Calculated properties

compound  space group  observed  functional  result
perovskite TiYO<sub>3</sub>  #62  -  r2SCAN+U  mean linear thermal expansion (100 K) 4.1 ppm/K; mean linear thermal expansion (200 K) 7.8 ppm/K; mean linear thermal expansion (300 K) 9.6 ppm/K; mean linear thermal expansion (400 K) 10.4 ppm/K; mean linear thermal expansion (500 K) 10.8 ppm/K; mean linear thermal expansion (700 K) 11.2 ppm/K
CuTiSi  #62  -  r2SCAN  mean linear thermal expansion (1000 K) 11.4 ppm/K; mean linear thermal expansion (1300 K) 11.6 ppm/K
calciotantite (Ta<sub>4</sub>CaO<sub>11</sub>)  -  -  r2SCAN  mean linear thermal expansion (1000 K) 5.9 ppm/K; mean linear thermal expansion (1300 K) 6.0 ppm/K
NbTaLi<sub>2</sub>O<sub>6</sub>  #146  -  r2SCAN  mean linear thermal expansion (100 K) 4.1 ppm/K; mean linear thermal expansion (200 K) 9.7 ppm/K; mean linear thermal expansion (300 K) 12.2 ppm/K; mean linear thermal expansion (400 K) 13.3 ppm/K; mean linear thermal expansion (500 K) 13.9 ppm/K; mean linear thermal expansion (700 K) 14.5 ppm/K
Zr<sub>5</sub>Te<sub>4</sub>  #87  -  r2SCAN  mean linear thermal expansion (100 K) 8.2 ppm/K; mean linear thermal expansion (200 K) 10.3 ppm/K; mean linear thermal expansion (300 K) 10.9 ppm/K; mean linear thermal expansion (400 K) 11.1 ppm/K; mean linear thermal expansion (500 K) 11.3 ppm/K; mean linear thermal expansion (700 K) 11.4 ppm/K
CoNiSi4  P4/mmm  -  r2SCAN  mean linear thermal expansion (100 K) 2.9 ppm/K; mean linear thermal expansion (200 K) 6.7 ppm/K; mean linear thermal expansion (300 K) 8.3 ppm/K; mean linear thermal expansion (400 K) 9.0 ppm/K; mean linear thermal expansion (500 K) 9.4 ppm/K; mean linear thermal expansion (700 K) 9.7 ppm/K
ZrTiN2  R-3m  -  r2SCAN  mean linear thermal expansion (1000 K) 9.4 ppm/K; mean linear thermal expansion (1300 K) 9.5 ppm/K
wurtzite ZnO  P63mc  linear thermal expansion coefficient 6.77 10⁻⁶/K (wurtzite)  r2SCAN  mean linear thermal expansion (200 K) 2.1 ppm/K; mean linear thermal expansion (300 K) 3.8 ppm/K; mean linear thermal expansion (400 K) 4.7 ppm/K; mean linear thermal expansion (500 K) 5.2 ppm/K; mean linear thermal expansion (700 K) 5.6 ppm/K; mean linear thermal expansion (1000 K) 5.9 ppm/K
Al<sub>2</sub>Sr<sub>3</sub>N<sub>4</sub>  #52  -  r2SCAN  mean linear thermal expansion (1000 K) 10.9 ppm/K
BaCu3O4  Cmmm  -  r2SCAN  mean linear thermal expansion (100 K) 7.2 ppm/K; mean linear thermal expansion (200 K) 10.4 ppm/K; mean linear thermal expansion (300 K) 11.8 ppm/K; mean linear thermal expansion (400 K) 12.4 ppm/K; mean linear thermal expansion (500 K) 12.7 ppm/K
Ti<sub>3</sub>O  #163  Ti3O (phase not stated): linear thermal expansion coefficient 3.3 10⁻⁶/K (293 to 373 K)  r2SCAN  mean linear thermal expansion (100 K) 2.6 ppm/K; mean linear thermal expansion (200 K) 5.9 ppm/K; mean linear thermal expansion (300 K) 7.3 ppm/K; mean linear thermal expansion (400 K) 8.0 ppm/K; mean linear thermal expansion (500 K) 8.4 ppm/K; mean linear thermal expansion (700 K) 8.7 ppm/K
WZrO<sub>4</sub>  #141  -  r2SCAN+U  mean linear thermal expansion (1000 K) 9.5 ppm/K; mean linear thermal expansion (1300 K) 9.6 ppm/K
InGaSb2  I-42d  -  r2SCAN+rVV10  mean linear thermal expansion (100 K) 3.5 ppm/K; mean linear thermal expansion (200 K) 5.7 ppm/K; mean linear thermal expansion (300 K) 6.2 ppm/K; mean linear thermal expansion (400 K) 6.4 ppm/K; mean linear thermal expansion (500 K) 6.5 ppm/K; mean linear thermal expansion (700 K) 6.6 ppm/K
FeB  Cmcm  FeB (Pnma): linear thermal expansion coefficient 9.5 10⁻⁶/K (approximate, up to about 100 C)  r2SCAN  mean linear thermal expansion (100 K) 2.4 ppm/K; mean linear thermal expansion (200 K) 5.5 ppm/K; mean linear thermal expansion (300 K) 7.3 ppm/K; mean linear thermal expansion (400 K) 8.2 ppm/K; mean linear thermal expansion (500 K) 8.8 ppm/K; mean linear thermal expansion (700 K) 9.3 ppm/K
L12 TiAl3  Pm-3m  TiAl3 (I4/mmm): linear thermal expansion coefficient 10.65 10⁻⁶/K (293 to 1143 K)  r2SCAN  mean linear thermal expansion (100 K) 4.7 ppm/K; mean linear thermal expansion (200 K) 9.5 ppm/K; mean linear thermal expansion (300 K) 11.1 ppm/K; mean linear thermal expansion (400 K) 11.8 ppm/K; mean linear thermal expansion (500 K) 12.1 ppm/K; mean linear thermal expansion (700 K) 12.5 ppm/K
tetragonal yttrium oxide fluoride  -  -  r2SCAN  mean linear thermal expansion (1000 K) 14.7 ppm/K
AlGa<sub>3</sub>P<sub>4</sub>  #121  -  r2SCAN  mean linear thermal expansion (100 K) 1.1 ppm/K; mean linear thermal expansion (200 K) 3.7 ppm/K; mean linear thermal expansion (300 K) 4.9 ppm/K; mean linear thermal expansion (400 K) 5.4 ppm/K; mean linear thermal expansion (500 K) 5.7 ppm/K; mean linear thermal expansion (700 K) 5.9 ppm/K
PbTi3O7  P21/m  -  r2SCAN  mean linear thermal expansion (100 K) 4.7 ppm/K; mean linear thermal expansion (200 K) 7.7 ppm/K; mean linear thermal expansion (300 K) 9.1 ppm/K; mean linear thermal expansion (400 K) 9.9 ppm/K; mean linear thermal expansion (500 K) 10.3 ppm/K; mean linear thermal expansion (700 K) 10.7 ppm/K
titanium diphosphide (TiP<sub>2</sub>)  #62  -  r2SCAN  mean linear thermal expansion (100 K) 3.8 ppm/K; mean linear thermal expansion (200 K) 8.5 ppm/K; mean linear thermal expansion (300 K) 10.1 ppm/K; mean linear thermal expansion (400 K) 10.8 ppm/K; mean linear thermal expansion (500 K) 11.2 ppm/K; mean linear thermal expansion (700 K) 11.5 ppm/K
B1 lead sulphide  -  linear thermal expansion coefficient 20 10⁻⁶/K (298 K)  r2SCAN+rVV10  mean linear thermal expansion (100 K) 18.5 ppm/K; mean linear thermal expansion (200 K) 21.0 ppm/K; mean linear thermal expansion (300 K) 22.0 ppm/K; mean linear thermal expansion (400 K) 22.0 ppm/K; mean linear thermal expansion (500 K) 22.0 ppm/K; mean linear thermal expansion (700 K) 22.0 ppm/K
EuFe2As2  I4/mmm  -  r2SCAN  mean linear thermal expansion (1000 K) 14.4 ppm/K
CuMgVO4  Cmcm  -  r2SCAN  mean linear thermal expansion (100 K) 7.1 ppm/K; mean linear thermal expansion (200 K) 11.1 ppm/K; mean linear thermal expansion (300 K) 12.9 ppm/K; mean linear thermal expansion (400 K) 13.8 ppm/K; mean linear thermal expansion (500 K) 14.3 ppm/K; mean linear thermal expansion (700 K) 14.8 ppm/K
hexagonal SnMn<sub>3</sub>  #194  -  r2SCAN  mean linear thermal expansion (100 K) 11.5 ppm/K; mean linear thermal expansion (200 K) 15.5 ppm/K; mean linear thermal expansion (300 K) 16.5 ppm/K; mean linear thermal expansion (400 K) 16.8 ppm/K; mean linear thermal expansion (500 K) 17.0 ppm/K; mean linear thermal expansion (700 K) 17.1 ppm/K